DFT results

## TiSiC2 in P63mc, (10-10) surface, 11.1 Å film
DFT-PBE results
E_vac − E_VBM: 3.2 eV

## rhombohedral Sb2Te3 (diantimony tritelluride) in R-3m, sheet, 3-layer stack
PBE+D3 results
E_vac − E_VBM: 4.6 eV

## wurtzite carborundum(10-10) surface, d_slab = 10.7 Å, hydrogen termination
DFT-PBE results
E_vac − E_VBM: 5.0 eV

## Mo2WTe6, sheet
DFT (LDA) results
E_vac − E_VBM: 5.1 eV